Within RPBE//rev-vdW-DF2, the surface reaction CH3CH2CH2CH* → CH3CH2CH2C* + H* on the Al-terminated γ-TiAl(110) surface (remark: not checked against measurements) is found to have a reaction energy for separately adsorbed reactants and products of -0.30 eV.
Within transition-state theory on optB88-vdW//r²SCAN+rVV10, the reaction [CH3S]* + Ru(EtCp)2 → EtCp* + [CH3S]Ru(EtCp) (Ru(EtCp)2 = bis(ethylcyclopentadienyl)ruthenium) at a full inhibitor layer of methanethiol (bound by MeSH → CH3S* + ½ H2; 6.2 per nm²) on bare TiN(100) (1.78 nm² cell, gas at 10 Pa) (remark: not checked against measurements; from a constrained structure, not a true saddle; with estimated vibrations) is found to have an Arrhenius activation energy Ea with the adsorbed state as initial state, T = 250 °C of 6.01 eV, a log k (base 10, k in s⁻¹) for the surface reaction from the adsorbed state at 250 °C of -44.5 and a decadic logarithm of the reaction probability per incident molecule at 250 °C of -55.0.
Within r²SCAN+rVV10, SiF4 on the 2×1 reconstructed Si(100) surface terminated by one H per dimer atom (molecular adsorption, coverage 0.85 nm⁻²) is found to have an adsorbate net charge from Bader analysis of -0.05 e and an adsorption-induced vacuum level shift of 0.04 eV.
The band of the O-H stretch of OH bonded to two Al (mixed with the O-H stretch of weakly hydrogen-bonded OH bonded to two Al; one mode per cell) at the reacting site after the step O-H* + SiH2Cl2 → O-SiH2Cl* + HCl on OH-terminated α-Al2O3(0001) with 15.3 bridging OH nm⁻² (cell area 1.4 nm²) was studied in rev-vdW-DF2 (remark: such values missed their lab check in r2SCAN+rVV10; the product may have lower forms), where its harmonic wavenumber equals 3649 1/cm.
Within r²SCAN ΔSCF on r²SCAN+rVV10 geometries, a surface Mo atom (bonded to H, O and 10 Mo, and to Cl of the adsorbate; 1.1 Å below the adsorbate-free surface's top heavy atom) beside reacted HCl (split into Cl (on Mo) and H (on Mo)) on half-monolayer (2×1) phase of O in triply coordinated sites on Mo(110) (coverage 0.89 × 10¹⁴ cm⁻²) (remark: other products may be lower) is found to have a Mo 3d5/2 core-electron binding energy (CEBE) from EF on a scale anchored to one measured line of 228.27 eV, a ΔBE(Mo 3d5/2) vs. the substrate peak of 0.38 eV, an initial-state term of ΔEB(Mo 3d5/2) relative to the substrate line of 0.52 eV and a final-state contribution to the Mo 3d5/2 core-level shift relative to the substrate peak of -0.14 eV.
Within r²SCAN+rVV10, antipolar orthorhombic (Pbca) HfO2 with In on 12.5% of the cation sites and Ta on 12.5% of the cation sites (stress-free, one quasi-random Hf24In4Ta4O64 cell) is found to have a volume per cation of 32.79 Å3.
Within rev-vdW-DF2, the reaction Ru(acac)(CO)* → Ru(CO)* + acac* on Ru(0001) (acac: acetylacetonate) (remark: DFT didn't follow the whole path) is found to have a Ru–O distance in the transition state, breaking bond of 3.11 Å, a magnitude of the TS imaginary frequency with the slab atoms held fixed of 31 1/cm, a net Bader charge of the adsorbate at the transition state of -1.21 e and a ZPE correction to Ea,fwd of -0.15 eV.
the elementary step CH3N(CH2)CH2CN(CH3)CH3* + * → CH3N(CH)CH2CN(CH3)CH3* + H* on Ni(111) was studied in r²SCAN+rVV10//rev-vdW-DF2 (remark: not checked against measurements), where its reaction energy for separately adsorbed reactants and products equals 0.04 eV.
Within r²SCAN-D4/SMD//B3LYP-D4 with no outer waters, the anation of [NiF3(H2O)3]⁻ by F⁻ to [NiF4(H2O)2]²⁻ in aqueous media (leaving group H2O) (remark: the same calculation in ωB97M-V/SMD missed its lab check; the method's mean absolute error on like measurements is 8.8 log units; a species may have a lower form) is found to have a log10 K_assoc at T = 25 °C of 6.9.
A Co atom occupying a B lattice site in c-boron nitride was studied in HSE06 (remark: a charge may not be stable; this method missed its lab check), where its q_max (stable charge states) equals 2 e.
Within binary-encounter-Bethe (BEB) theory on Hartree-Fock orbitals with an ωB97M-V threshold, gaseous SbH2(NMe2) (name: (dimethylamido)dihydridoantimony) (remark: not checked against measurements) is found to have a ⟨σ_ion v⟩ for Maxwellian electrons at kT_e = 2 eV of 6.6e-16 m³/s, a ⟨σ_ion v⟩ for Maxwellian electrons at kT_e = 3 eV of 4.2e-15 m³/s, a ⟨σ_ion v⟩ for Maxwellian electrons at kT_e = 5 eV of 2.2e-14 m³/s and a ⟨σ_ion v⟩ for Maxwellian electrons at kT_e = 10 eV of 1e-13 m³/s.
the first intermediate in the aqueous cleavage of the Si-N bond of Si(OH)2-NH in the ring Si(OH)2NH(SiH2NH)2 (a cluster model of silicon nitride) by F⁻ (3 further explicit waters, etchant at 1 mol/L, associative path; at this point: adduct) was studied in ωB97M-V/SMD//B3LYP-D4, where its Si(central)–N(leaving) Wiberg index equals 0.68, its q_IAO(central Si) equals 1.80 e, its IAO atomic charge on the departing N atom equals -1.17 e and its Wiberg bond order of the new Si–F bond equals 0.36.
Within r²SCAN+rVV10, a Si atom (in C3H9Si; bonded to 3 C, and to O of the surface) of the adsorbed product of the step O-H* + SiMe3(NMe2) → O-SiMe3* + HNMe2 on (0001) face of beta-Si3N4 bearing 6.0 OH and 6.0 NH species per square nanometre (coverage 0.67 × 10¹⁴ cm⁻²) (remark: the surface is metastable, as it has a lower form; the product may have lower forms) is found to have a bond length d(Si-C) of 1.86 Å, an adsorbate–surface Si–O bond length of 1.67 Å and a vertical offset Δz from the highest non-H atom of the pre-adsorption surface of 1.6 Å.
Within rev-vdW-DF2, PH2 adsorbed on Si-terminated PtSi(011) (axes b < a < c) is found to have a shortest P–Si bond length between adsorbate and surface of 2.27 Å and a d(P–H) in the adsorbate of 1.43 Å.
Within RPBE//rev-vdW-DF2, the step AlI3(ad) + [Ni(tmeda)Cl2](ad) → AlClI3(ad) + [Ni(tmeda)Cl](ad) at the Al/Ni-terminated (110) face of NiAl (tmeda: tetramethylethylenediamine) (remark: the saddle is mainly another motion than the bond's breaking; further bonds break past the saddle) is found to have an E_act vs. separately adsorbed reactants of 0.38 eV.
Within ωB97M-V//ωB97X-D3(BJ), the gas-phase dissociation Ge(OH)3⁺ → Ge(OH)2⁺ + OH (remark: not checked against measurements) is found to have a 0 K dissociation energy of 4.02 eV.